First-principles data

Formula & Symmetry & Case & Method & Remark & Result & lab value \\
\hline
gaseous Cu(hfac)(vtms) & - & name: (hexafluoroacetylacetonato)(vinyltrimethylsilane)copper & G0W0@ωB97X-D3(BJ)//ωB97X-D3(BJ) & not checked against measurements & binding energy of occupied level 13 (counted from the highest, with levels of like energy grouped) 13.9 eV; binding energy of occupied level 14 (counted from the highest, with levels of like energy grouped) 14.1 eV; binding energy of occupied level 15 (counted from the highest, with levels of like energy grouped) 14.4 eV; binding energy of occupied level 16 (counted from the highest, with levels of like energy grouped) 14.6 eV; binding energy of occupied level 17 (counted from the highest, with levels of like energy grouped) 15.0 eV; binding energy of occupied level 18 (counted from the highest, with levels of like energy grouped) 15.0 eV & - \\
CoSi (cobalt monosilicide) & #198 & one I atom captured by the Si monovacancy, I coordination: 7 Co + 6 Si & DFT (r2SCAN) & - & shortest I-Co distance 2.39 Å; shortest I-Si distance 2.84 Å; distance of I from the nearest ideal Si site (a vacated one) 0.01 Å & - \\
ZnTe (zinc telluride) & #216 & tensile axis ∥ [111], all other σ$_{ij}$ = 0 & DFT (r2SCAN) & - & true tensile stress (at 13.5% tensile strain) 7.71 GPa; true tensile stress (at 15% tensile strain) 7.62 GPa; true tensile stress (at 17.5% tensile strain) 6.27 GPa & - \\
diffusion of the pair of substitutional Al and a vacancy on Ti sites in bulk C54 TiSi2 & - & - & DFT (PBEsol) & not checked against measurements & migration barrier 4.23 eV & - \\
gaseous P(NEtMe)2(OH) & - & name: bis(ethylmethylamino)(hydroxy)phosphine & ωB97M-V//ωB97X-D3(BJ) & - & N 2p share of the orbital emptied by vertical ionization 72 %; H 1s share of the orbital emptied by vertical ionization 12 %; C 2p share of the orbital emptied by vertical ionization 6 %; root-mean-square radius of the orbital emptied by vertical ionization 2.1 Å & - \\
a single Co adatom on Cu(111) with a quarter monolayer of Cl & - & - & r²SCAN+rVV10 & this method missed its lab check on metal adatoms; the added element's arrangement is assumed & adsorption energy from the free atom (negative if bound) -4.028 eV & - \\
vacuum-separated ZrO$_2$ (010) slab containing 6 cation planes and constructed from the non-centrosymmetric orthorhombic structure (space group Pca2_1) & - & bare slab, polar direction along c & HSE06 on r²SCAN+rVV10 geometries & not checked against measurements; it may have no barrier to the lower form; only metastable & surface energy (mean of both faces) 1.75 J/m²; energy relative to the bulk monoclinic (P21/c) phase 549.5 meV per cation; magnitude of the difference between its faces' vacuum levels 0.00 eV & - \\
reaction Co(EtCp)2* → Co(cyclo[C(CHCH3)CHCHCHCH])(EtCp)* + H* on Si-terminated CoSi2(111) precovered with 6.1 Co per nm² & - & A = 1.49 nm² & harmonic transition-state theory on optB88-vdW//rev-vdW-DF2 & the same calculation in rev-vdW-DF2 missed its lab check on clean surfaces' barriers; may be too fast, as any rise to the separated fragments isn't counted & log10 of the forward rate constant in s⁻¹ (200 °C) 8.6; log10 of the forward rate constant in s⁻¹ (300 °C) 9.4; log10 of the forward rate constant in s⁻¹ (400 °C) 9.9; log10 of the reaction probability per collision from the gas (300 °C) 0.0 & - \\
a-La$_2$Si$_2$O$_7$ & - & one N2 molecule & rev-vdW-DF2 on r²SCAN+rVV10 geometries & not checked against measurements; a learned potential made the glass; in some cells a lower site may be missing & solution energy at the lowest site (from the free gas, negative if bound, median over 5 cells) 0.32 eV & - \\
aqueous cleavage of the Sn-O bond of Sn(OH)3-OSn(OH)2CH3 (a cluster model of a tin-oxo resist) by H2O2 (keeping its O-O bond) & - & extra explicit waters: 3, etchant: 1 M, path: new group binds to the metal first & ωB97M-V/SMD//B3LYP-D4 & this method missed its lab check; the metal has fewer neighbors than in many solids, so may react far more easily than its film; the metal may hold too few waters; ωB97M-V's barriers on metals are below measured ones; forms with a further bridge, which can be much lower, were left out & continuum solvation part of the Gibbs energy barrier at 25 °C 16.8 kJ/mol; zero-point part of the Gibbs energy barrier at 25 °C 0.5 kJ/mol; thermal enthalpy part of the Gibbs energy barrier at 25 °C -2.5 kJ/mol; entropic (-TΔS) part of the Gibbs energy barrier at 25 °C 5.2 kJ/mol & - \\
uncovered Ni(111) surface & - & etch step CCl4(g) → CCl3 (on 3 Ni) + Cl (on 3 Ni), where the CCl3 is held only through its Cl, with no bond from its C to the surface (CCl4 breaking its C-Cl bond), cell area 0.83 nm² & RPBE//r²SCAN+rVV10 & not checked against measurements & adsorption energy before reaction (negative if bound) 0.72 eV & - \\
NH$_2$/NH-terminated β-Si$_3$N$_4$(0001) (6.0 NH$_2$ nm⁻², 6.0 NH nm⁻²) & - & band of the skeletal bend at CH bonded to two C (mixed with the C-C stretch of CH bonded to two C; the highest in wavenumber of 3 such; 2 modes per cell) at the reacting site after the step N-H* + SiPh(OMe)3 → N-SiPh(OMe)2* + MeOH, simulation cell of 1.5 nm² & DFT (PBEsol) & not checked against measurements; the product may have lower forms; rough, from few k-points & infrared intensity (per cell, summed over both in-plane directions) 4.8 km/mol & - \\
one Mo adatom on graphene stretched biaxially by 3% & - & - & transition-state theory on r²SCAN+rVV10 & this method missed its lab check on barriers; functionals disagree on its spin; the prefactor is assumed, and may be tenfold off; only a scale, as the barrier is under 3 kT & rate per path of hopping in the easiest direction (25 °C) 5.1e+12 s⁻¹; rate per path of hopping in the easiest direction (100 °C) 6.7e+12 s⁻¹; rate per path of hopping in the easiest direction (250 °C) 9.8e+12 s⁻¹; rate per path of hopping in the easiest direction (400 °C) 1.3e+13 s⁻¹ & - \\
Mo(110) with no preadsorbed species & - & band of the bend of CH bonded to two C and Mo (mixed with the C-C stretch of CH bonded to two C and Mo; bend of CH bonded to two C and two Mo; the highest in wavenumber of 3 such; one mode per cell) at the reacting site after the step C5H5* → C5H4* + H* (earlier: Cp is adsorbed alone), simulation cell of 1.1 nm² & r²SCAN+rVV10 & such values missed their lab check in r2SCAN+rVV10; the product may have lower forms & harmonic wavenumber 1387 cm-1; harmonic wavenumber with D in place of H 1305 cm-1 & - \\
AlAs (space group F-43m) doped with 6.8×10²⁰ cm⁻³ Te occupying 3.12% of the As sublattice & - & periodic charge-neutral doping, pristine r2SCAN lattice constants, SOC not included & HSE06 on r²SCAN geometries & this method missed its lab check & computed change in the band gap (undoped host with as many electrons in jellium) -0.037 eV; optical effective mass (undoped host with as many electrons in jellium) 0.393 m_e; unscreened plasma energy (undoped host with as many electrons in jellium) 1.55 eV & - \\
glassy SiO_x at x = 1.5 (Si$_{44}$O$_{66}$ structural model) & - & reaction Si-O + H2 → Si-H + H-O of one molecule with one Si-O bond, at one 1.65 Å bond picked for a low product, with the attacked Si bonded to 2 O and 2 Si, and the leaving O to 2 Si at an angle of 153° to the bond & r²SCAN on r²SCAN+rVV10 geometries & barely checked against measurements; the glass is a bond-switching model; probably about 0.2 eV too low, to judge by coupled cluster on molecules & transition-state energy (relative to the free gas and the empty glass) 2.13 eV; activation barrier (from the molecule's lowest state beside the bond) 2.00 eV & - \\
TaAl$_3$ (tantalum trialuminide) & #139 & (101) surface, D022 structure, 17.5 Å slab, with a stepped cut in a cell of 5.04 × 7.40 Å at 73° & DFT (r2SCAN) & r2SCAN probably overstates the clean faces' magnetism & work function 4.38 eV & TaAl3 (phase not stated): work function = 3 eV (1500 K, approximate) \\
the reaction Ir(cod)(Cp)* → Ir(Cp)* + cod* on Ir(111) precovered with 1.2 (Cp) per nm² & - & 1.61 nm² cell, cod: 1,5-cyclooctadiene & rev-vdW-DF2 & this method missed its lab check on clean surfaces' barriers; a stray imaginary mode, so a lower structure may lie near; DFT didn't follow the whole path; it binds differently on the clean surface; the clean surface's value is doubtful & energy of the transition state less that on the clean surface, both relative to the gas 0.57 eV & - \\
reaction Rh(cyclo[CH2CHCHCHCHCH])(MeCp)* → Rh(MeCp)* + cyclo[CH2CHCHCHCHCH]* on Rh(100) & - & - & harmonic transition-state theory on r²SCAN+rVV10//rev-vdW-DF2 & the same calculation in rev-vdW-DF2 missed its lab check on barriers; a bond is so stretched that an adsorbate may be little more than its pieces; the barrier may be too low, as DFT didn't follow the whole path & log10 of the forward rate constant in s⁻¹ (200 °C) 8.9; log10 of the forward rate constant in s⁻¹ (300 °C) 9.5; log10 of the forward rate constant in s⁻¹ (400 °C) 9.9 & - \\
4H-silicon carbide & #186 & B–H complex (B$_\text{C}$–H$_\text{i}$), at the k site of C, total magnetic moment 1 μ_B for q = -1 and 0 μ_B for q = -2 & DD-r²SCAN + one-dimensional multiphonon theory with HSE06 coupling & one charge is never the lowest (negative U); the pair isn't bound at some charges; one vibration describes it poorly; such values missed their lab check badly, and real capture can be far faster & direct multiphonon capture cross-section at 300 K (electron capture at charge -1) 6e-18 cm² & - \\
protolytic cleavage of a ligand from MoF$_5$ by CH$_3$CH(CH$_3$)OH yielding Mo(CH$_3$CH(CH$_3$)O)F$_4$ and HF in the gas phase & - & - & r²SCAN-D4//ωB97X-D3(BJ) & the same calculation in ωB97M-V missed its lab check on transition metals' reaction enthalpies & reaction enthalpy at 298 K -34.2 kJ/mol & - \\
scission by HF(aq) with H$_3$PO$_4$(aq) of the Si–N bond in the Si(NH$_2$)F$_2$-N(SiH$_3$)$_2$ cluster model of SiN_x & - & 3 extra explicit H2O, [preassociated etchant] = 1 M, associative mechanism & ωB97M-V/C-PCM//B3LYP-D4 & this method missed its lab check & Gibbs energy of the reactant complex relative to the separated reactants (25 °C) 32.2 kJ/mol; Gibbs energy of the first intermediate relative to the separated reactants (adduct, 25 °C) -13.7 kJ/mol; Gibbs energy of the second transition state relative to the separated reactants (Si-O forms, 25 °C) 6.8 kJ/mol; Gibbs energy of the third intermediate relative to the separated reactants (adduct, 25 °C) -65.1 kJ/mol; Gibbs energy of the fourth transition state relative to the separated reactants (Si-N breaks, 25 °C) -30.4 kJ/mol; Gibbs energy of the product complex relative to the separated reactants (25 °C) -58.9 kJ/mol & - \\
gas-phase dissociation SeMe(tBu) → Se(tBu) + CH3 & - & - & ωB97M-V//ωB97X-D3(BJ) & not checked against measurements & bond dissociation energy at 0 K 2.64 eV & - \\
amorphous In-Ga-Zn oxide (In:Ga:Zn = 1:3:6) & - & In atom (neighbours O at 2.10, 2.11, 2.15 and 2.19 Å; H at 1.90 Å; nearest metal Zn at 3.22 Å; 1.9 Å from the defect) at an O vacancy holding two H (charge +2; as one H on metal and a hydroxyl; the missing O was bonded to 3 In and 1 Zn; nearest metals In at 2.2 Å, In at 2.4 Å, Zn at 2.5 Å, In at 3.1 Å and In at 3.2 Å) & DFT (r2SCAN) & not checked against measurements; a learned potential made the glass; without the cell's charged background, about 0.2 eV higher per unit of positive charge; with the core hole its sign may differ & initial-state In 1s binding-energy shift (relative to its element's mean in the defect-free film) 0.51 eV; initial-state In 1s binding-energy shift (relative to the same atom without the defect) 0.23 eV & - \\
amorphous indium gallium zinc oxide with an atomic ratio of In:Ga:Zn = 10:1:1 & - & In atom (bonded to 6 O; 3.47 Å from the defect) at an O vacancy with one H 3.6 Å away (charge -1; as H on metal; the missing O was bonded to 3 In and 1 Zn; the metals nearest to the vacant site are In at 1.7 Å, In at 2.0 Å, In at 2.3 Å, In at 3.5 Å and In at 3.9 Å) & DFT (r2SCAN) & such values missed their lab check, which had only other elements; a learned potential made the glass; it may ionize in a larger cell; metals trap two of the electrons, and in HSE06 such forms are almost never as stable as charge +1; the sign means little, as η is near 1 & quadrupole coupling C_Q of ¹¹⁵In 232 MHz; field-gradient asymmetry η 0.96 & - \\
reaction N2* → 2 N* on Al/Cu-terminated θ-CuAl2(101) & - & - & RPBE//rev-vdW-DF2 & not checked against measurements; the surface itself rearranges & reaction energy (each species adsorbed separately) -1.37 eV & - \\
CH$_3$CCH$_2$(ads) → CH$_3$CCH(ads) + H(ads) on Ti$_5$Si$_3$(0001) with mixed Si/Ti termination & - & - & RPBE//rev-vdW-DF2 & not checked against measurements; the program warned about an electronic state & reaction energy (each species adsorbed separately) -1.85 eV & - \\
H-terminated Ge(100)-(2×1), one H per dimer atom, after substituting Br for 1.6 H per nm² & - & reaction H(surface) + HBr(g) → Br(surface) + H2(g), cell area 1.28 nm² & HSE06//r²SCAN+rVV10 & r2SCAN+rVV10 missed its lab check on metals & mean reaction energy (from zero up to this coverage) -0.69 eV; mean reaction energy (from 0.8 per nm² up to this coverage) -0.69 eV & - \\
single W adatom on Si(100)-(2×1), with one OH and one H on each dimer, and every OH on the same side of the row & - & with any surface reaction taken into account & HSE06+D3(BJ)//r²SCAN+rVV10 & the same calculation in r2SCAN+rVV10 missed its lab check; may include a change of the surface itself; an atom lies within the surface; it reacts with the surface, and a lower structure may well be missing & binding energy against the free atom (positive if bound) 5.07 eV & - \\
intact Al–O bond near the interface between Al$_2$O$_3$ and 4H-SiC(0001) & - & 1.3 Å into the amorphous Al2O3 from interface 1, the Si face, (0001), of 4H-SiC against Al2O3, total charge 0, reaction: Al-O + H2O → Al-OH + H-O & r²SCAN+rVV10 & one path at one site in one model; an end point may not be fully relaxed; not checked against measurements & energy of the initial state relative to the neutral site alone and H2O in the gas -0.65 eV; energy of the final state relative to the neutral site alone and H2O in the gas 0.35 eV & - \\
Ti(N(CH3)2)2Cl2 adsorbed on Al-terminated Al3Ti(110) precovered with 5.0 C2H5 per nm² & - & A = 1.4 nm² & RPBE//rev-vdW-DF2 & the same calculation in rev-vdW-DF2 missed its lab check on clean surfaces & adsorption energy (negative if bound) 0.26 eV & - \\
Cu$_2$Al$_3$ & #164 & isolated 0.43 nm thick (10$\bar{1}$0) slab, 4 atomic layers, symmetric Al termination & DFT (r2SCAN) & not checked against measurements & excess energy over the bulk crystal (0 K, surplus atoms referred to Al metal) 0.578 eV/atom; excess energy per nominal surface area (0 K, surplus atoms referred to Al metal) 1.36 J/m² & - \\